First-principles data

| formula | symmetry | system | method | remark | result |
|---|---|---|---|---|---|
| amorphous In-Ga-Zn oxide (In:Ga:Zn = 1:1:2) | - | Zn atom (bonded to 4 O; 3.46 Å from the defect) at an O vacancy (charge 0; the missing O was bonded to 1 In, 1 Ga and 2 Zn; nearest metals Ga at 1.7 Å, Zn at 1.7 Å, In at 1.8 Å, Zn at 2.3 Å and In at 3.4 Å) | DFT (r2SCAN) | not checked against measurements; a learned potential made the glass; with the core hole its sign may differ | initial-state ΔBE(Zn 1s) vs. the Zn mean in the defect-free film -0.13 eV; ΔEB(Zn 1s, initial state) with respect to the same site in the defect-free cell 0.04 eV |
| F out-diffusion at Si-terminated Mo3Si(110) | - | 1.5 × 10¹⁴ F atoms/cm², migration from the most favorable site 2.15–4.3 Å deep to the most favorable one no deeper than 2.15 Å | RPBE on rescaled rev-vdW-DF2 geometries | not checked against measurements | ZPE-uncorrected overall barrier 0.47 eV |
| amorphous In-Ga-Zn oxide (In:Ga:Zn = 1:3:2) | - | Ga atom (bonded to 4 O; to 5 O without the defect; 3.84 Å from the defect) at an O vacancy (charge +2; the missing O was bonded to 2 In, 1 Ga and 1 Zn; nearest metals Ga at 2.1 Å, In at 2.3 Å, Zn at 2.5 Å, In at 2.7 Å and Ga at 3.6 Å) | LAK on r2SCAN geometries | such values missed their lab check; a learned potential made the glass; includes a lasting rearrangement of the glass | ⁷¹Ga quadrupole coupling constant (C_Q) 19.6 MHz |
| polar orthorhombic (Pca21) HfO2 with Ti on 6.25% of the cation sites | - | (001) film at +1% biaxial strain, one quasi-random Hf30Ti2O64 cell, single domain, axis 1 the long one and 3 along the polarization as counted from fluorite | DFT (PBEsol) | not checked against measurements | piezoelectric constant e33 -2.01 C/m²; piezoelectric constant e31 -3.13 C/m²; piezoelectric constant e32 -2.07 C/m²; piezoelectric constant e15 -0.61 C/m²; piezoelectric constant e24 0.52 C/m² |
| Si(OH)3-F in aqueous solution | - | before reaction begins at the bond denoted by the dash | B3LYP-D4/C-PCM | - | Si–F distance to the leaving group 1.612 Å |
| single gas-phase pair of neutral Se and Zr atoms | - | CM-frame energies, classical scattering off the repulsive wall of the lowest electronic state found | scalar-relativistic ωB97M-V | not checked against measurements | σm at 100 eV 4.68 Å²; σm at 300 eV 2.86 Å²; σm at 1000 eV 1.50 Å²; σm at 3000 eV 0.803 Å² |
| 3C-SiC (F-43m) containing 1.5×10²¹ cm⁻³ of substitutional N_C (3.12% of the C sublattice) | - | periodic dopants in charge state q = 0, undoped lattice parameters from r2SCAN, w/o SOC | HSE06 on r2SCAN geometries | this method missed its lab check | Drude effective mass of the dopant-free host with as many conduction electrons, modelled with rigid bands 0.362 m_0; unscreened free-carrier plasma energy from rigid filling of the undoped host's conduction bands to the same electron concentration 2.40 eV |
| clean Mo(110) surface | - | reaction MoO2Cl2 → MoO2Cl* + Cl* at a full inhibitor layer of benzaldehyde (bound by benzaldehyde → C7H5O* + ½ H2; 2.0 per nm²), less one molecule per cell,, 1.54 nm² periodic slab, gas held at 10 Pa | transition-state theory on optB88-vdW//r2SCAN+rVV10 | not checked against measurements; an upper limit; with estimated vibrations | log10 of the fraction of impinging molecules that react at 400 °C 0.0 |
| α-Ge | - | substitutional Si (Si_Ge), neutral charge state | r2SCAN + T-matrix and Boltzmann transport | this method missed its lab check | lattice heat conductivity for 1 × 10¹⁷ defects per cubic centimetre at room temperature 60.4 W/(m K); κ_lat(300 K) at a defect concentration of 1×10¹⁸ cm⁻³ 60.3 W/(m K); lattice heat conductivity for 1 × 10¹⁹ defects per cubic centimeter at room temperature 59.5 W/(m K); lattice thermal conductivity κL (300 K, 1e20 defects/cm³) 53.4 W/(m K); kL (300 K, defect conc. 1e21 cm⁻³) 34.7 W/(m K) |
| MoCl5 adsorbed on a free sheet of graphene | - | coverage 0.77 per nm², intact | r2SCAN+rVV10 | - | surface preparation energy (distortion to the adsorption geometry) 0.00 eV; E_def(adsorbate) 0.08 eV; interaction energy (E_int) of the distorted fragments, adsorbate and surface -0.80 eV; nonlocal vdW term of the adsorption energy -0.36 eV; change in zero-point vibrational energy on adsorption 0.01 eV; harmonic wavenumber of the highest-frequency adsorbate mode 453 cm-1 |
| clean W(110) surface | - | C atom (in C3H9Si; bonded to 3 H and Si) of the adsorbed product of the step SiMe3(NMe2) → SiMe3* + NMe2*, θ = 0.88 nm⁻² | PBEsol ΔSCF on r2SCAN+rVV10 geometries | not checked against measurements; the product may have lower forms | C 1s binding energy plus the adsorbate-free surface's work function, minus the 1s binding energy of C bonded to 3 H and one Si in gas-phase Me3SiNMe2 -0.94 eV |
| RhSi | Pnma, no. 62 | H hopping between interstitial positions | PBEsol on rescaled r2SCAN geometries | not checked against measurements | migration energy for three-dimensional diffusion excluding zero-point energy 0.56 eV; 3D diffusion barrier with r2SCAN zero-point correction 0.59 eV |
| dissociation of aqueous [MoO2(C6H7O7)(OH)] into H⁺ and [MoO2(C6H6O7)(OH)]⁻ | - | ligand, in any protonation state: citrate | ωB97M-V/SMD//B3LYP-D4 with no outer waters and a literature proton hydration energy | this method missed its lab check; the method's mean absolute error on like measurements is 4.1 log units | ionisation constant pKa at 25 °C -4.3; ΔrG⦵(25 °C) -24.3 kJ/mol |
| CH2NH(ads) → CH2N(ads) + H(ads) on the Ru(0001) surface | - | - | RPBE//rev-vdW-DF2 | not checked against measurements | reaction energy with each species adsorbed separately -0.59 eV |
| Ga2O3 in the amorphous phase | - | O atom (bonded to 4 Ga at 1.91 to 2.23 Å), pristine, quenched model 2 | DFT (r2SCAN) | such values missed their lab check; a learned potential made the glass | oxygen-17 quadrupolar coupling C_Q -2.09 MHz; electric field gradient asymmetry parameter 0.81 |
| LaPtSi2 | Cmcm, no. 63 | crystal structure from r2SCAN, cell edges c, a, b in order of increasing length | PBEsol + Boltzmann transport with a constant mean free path | not checked against measurements | Δρ⊥/ρ0 (orbital, averaged over three axes, Bλ = 100 T·nm) 2.1 %; Δρ⊥/ρ0 (orbital, averaged over three axes, Bλ = 1000 T·nm) 48 %; orbital Δρ/ρ (B ∥ I, three-axis average, Bℓ = 100 T nm) 0.74 %; orbital Δρ/ρ (B ∥ I, three-axis average, Bℓ = 1000 T nm) 14 % |
| breaking of the Si–N bond by an aqueous F⁻ ion in a Si(OSiH3)2(NH2)-NHSiH3 cluster representing silicon oxynitride | - | associative pathway, 3 additional explicit waters, etchant concentration 1 mol/L | r2SCAN-D4/SMD//B3LYP-D4 | this method missed its lab check; ωB97M-V's Si-N barriers are far below those from measured etch rates | Gibbs free energy barrier at 25 °C (largest rise from the reactants or any preceding minimum) 73.0 kJ/mol; log10 of the reaction rate per bond in 1/s from the Eyring equation at 25 °C with 1 M etchant 0.0 |
| F_O defect in a-In-Ga-Zn-O with a cation ratio of In:Ga:Zn = 5:1:3 | - | threefold O site in the pristine host, with Ga at 1.79 Å, Zn at 1.88 Å and In at 2.10 Å | hybrid DFT (HSE06) | a learned potential made the glass; not checked against measurements; one site in one model | ΔE_rxn of O vacancy filling (½F2 reference, charge 0 → +1, EF = EC, negative when favored) -4.53 eV; ΔE_rxn of O vacancy filling (½F2 reference, charge +2 → +1, EF = EC, negative when favored) -3.83 eV |
| formation of [MoO3(C2H3O2)(OH)]²⁻ and H⁺ from [MoO3(C2H3O2)]⁻ and H2O in water | - | ligand, in any protonation state: acetate | DLPNO-CCSD(T)/CBS//B3LYP-D4 plus ωB97M-V/SMD solvation with no outer waters and a literature proton hydration energy | the same calculation in ωB97M-V/SMD missed its lab check; the method's mean absolute error on like measurements is 4.4 log units | ionisation constant pKa at 25 °C 13.9 |
| anatase TiO2:Gd,Ta (1 Gd and 1 Ta at Ti sites, 8-formula-unit cell) | - | minimum-energy configuration among those examined, symmetry P1, at zero applied stress | r2SCAN+rVV10 | not checked against measurements | effective coordination number (ECoN) of Gd 5.8; maximum Gd displacement from the ideal position 0.09 Å; avg. bond distance for Ta 1.972 Å; shortest nearest-neighbour bond length at Ta sites 1.919 Å; effective coordination number (ECoN) of Ta 5.9; maximum Ta displacement from the ideal position 0.15 Å |
| dried amorphous SiO2 surface with strained, exposed Si and a free OH density of 1.4 nm⁻² | - | C atom (bonded to 3 H and Si; C-Si 1.84 Å) of intact adsorbed SiMe3(OEt), θ = 0.69 nm⁻² | r2SCAN on r2SCAN+rVV10 geometries | one small patch, and a learned potential made the glass; the surface is metastable, as it has a lower form | Bader charge on C in the ground state -0.78 e; Bader atomic charge q(C) in the core-hole final state, hole charge counted -1.43 e; core-hole-induced increase in the adsorbate's Bader electron count (overestimates CT) 0.07 |
| a-InGaZnO4:O_i | - | peroxide configuration when the defect charge is 0, one O coordinated by Zn (1.94 Å) and In (2.19 Å), the other by three In (2.16, 2.20, 2.30 Å) | hybrid DFT (HSE06) | a learned potential made the glass; not checked against measurements, and a related check on crystals missed; the RPA puts such levels lower in energy; one site in one model | (0/−2) transition level below the conduction band 0.72 eV |
| polar Pca2₁ phase of ZrO2 with 6.25 cat.% Ga and 6.25 cat.% Ta | - | zero stress, single Zr28Ga2Ta2O64 SQS, single domain, axis 1 ∥ long axis, axis 3 ∥ P (fluorite reference) | DFT (r2SCAN) | not checked against measurements | stiffness matrix element C11 290 GPa; stiffness matrix element C22 369 GPa; stiffness matrix element C33 379 GPa; stiffness matrix element C23 123 GPa; stiffness matrix element C13 81 GPa; stiffness matrix element C12 106 GPa |
| CaPtIn | Pnma | r2SCAN structure, axes b < a < c | r2SCAN + SOC | - | G/A (ballistic) across (111) 0.471 ×10¹⁵ S/m² |
| HfSiO4 | I41/amd | F on O's site next to interstitial H, charge 0, C1 symmetry, local vibrational mode: the 2nd highest of 4, a bend or wag of H across its bond to Si | PBEsol at r2SCAN's lattice | - | harmonic mode frequency ω (96-site supercell, Brillouin zone sampled at one point) 1313 cm-1 |
| gas-phase EI fragmentation of In(allyl) giving In⁺ + allyl• + 2e⁻ | - | - | CCSD(T)//ωB97X-D3(BJ) | not checked against measurements; a structure keeps a stray imaginary mode | thermodynamic energy threshold E_thr at 0 K 7.67 eV |
| gaseous AgCl(N2)⁻ | - | doublet, in loosely held pieces, anion of: chloro(dinitrogen)silver | ωB97X-D3(BJ) | - | charge on the Ag atom from Hirshfeld population analysis (HPA) -0.36 e; charge on the Cl atom from Hirshfeld population analysis (HPA) -0.60 e; Hirshfeld spin population on the Ag atom 0.92; Hirshfeld spin population on the Cl atom 0.07 |
| corundum (Al2O3) | - | Y at the Al position (Y_Al), with 1 × 10²⁰ cm⁻³ of charge-neutral defects | r2SCAN + T-matrix and Boltzmann transport | this method missed its lab check | average rate of phonon scattering by defects at 2 THz from bond-stiffness changes alone 0.59 ns⁻¹; average rate of phonon scattering by defects at 3 THz from bond-stiffness changes alone 3.6 ns⁻¹; average rate of phonon scattering by defects at 4 THz from bond-stiffness changes alone 16 ns⁻¹; average rate of phonon scattering by defects at 6 THz from bond-stiffness changes alone 150 ns⁻¹; average rate of phonon scattering by defects at 8 THz from bond-stiffness changes alone 130 ns⁻¹; average rate of phonon scattering by defects at 12 THz from bond-stiffness changes alone 150 ns⁻¹ |
| t-phase Hf0.5Zr0.5O2 (P42/nmc) with 18.8% Y (cation-site basis) and 4.69% compensating O vacancies (O-site basis) | - | zero stress, one Hf13Zr13Y6O61 special quasirandom structure (SQS) | r2SCAN+rVV10 | the tetragonal cell is distorted, and is tetragonal only on average; nearer to cubic than to tetragonal | O effective coordination number 3.5; mean bond length of oxygen atoms 2.169 Å |
| amorphous multicomponent oxide with In, Ga and Zn cations in a mole ratio of 2:2:1 | - | 98 O atoms, pristine, quenched model 1 | DFT (r2SCAN) | not checked against measurements; a learned potential made the glass | standard deviation of the initial-state O 1s core-level shift across atoms 0.36 eV; initial-state min(EB) − ⟨EB⟩ for O 1s -0.86 eV; max. initial-state O 1s BE shift (vs. the mean of these O atoms) 1.00 eV |
| amorphous multicomponent oxide with In, Ga and Zn cations in a mole ratio of 3:2:1 | - | O atom (bonded to 2 In and 1 Zn; 3.55 Å from the defect) at interstitial H (charge -1; as a hydroxyl; nearest metals Ga at 2.4 Å, In at 2.8 Å, In at 2.9 Å, In at 3.1 Å and Ga at 3.1 Å) | HSE06 on r2SCAN geometries | such values missed their lab check; a learned potential made the glass; metals trap two of the electrons, and in HSE06 such forms are almost never as stable as charge +1; includes a lasting rearrangement of the glass | oxygen-17 quadrupolar coupling C_Q 4.01 MHz |
| 2H-WSe2 | P63/mmc | Hf on W's site | DD-RSH-CAM | - | zero-phonon line for hole capture in charge state -2 0.77 eV; dFC (hole capture, initial charge state -2) 0.03 eV; luminescence band maximum for radiative capture of a hole by the defect with charge -2 0.74 eV; FWHM at room temperature of the luminescence from hole capture by a centre of charge -2 0.09 eV |